Calculated properties

low-density non-crystalline InGaZnO4 (mass density 5.53 g/cm³), O atom (bonded to 2 In and 2 Zn; 3.87 Å from the defect) at interstitial H (charge -1; as H on metal; nearest metals Zn at 1.6 Å, Zn at 1.7 Å, In at 3.2 Å, In at 3.4 Å and Zn at 3.4 Å) by r2SCAN (remark: such values missed their lab check; a learned potential made the glass; usually not the lowest form at this charge; the sign means little, as η is near 1) -> ¹⁷O quadrupole coupling C_Q (eQV_zz/h) 0.94 MHz, EFG asymmetry parameter η 0.98